{"compound": "(111)-oriented polar orthorhombic HfO2 (space group Pca2_1) between short-circuited (0001)-oriented ruthenium electrodes", "system": "8 cation planes thick, hcp Ru strained to fit the film, abrupt single-domain model, polarization counted from cubic fluorite", "method": "r2SCAN+rVV10", "remark": "not checked against measurements", "lower principal strain of the electrode to fit the film (positive if tensile) [%]": -0.5, "higher principal strain of the electrode to fit the film (positive if tensile) [%]": 2.1}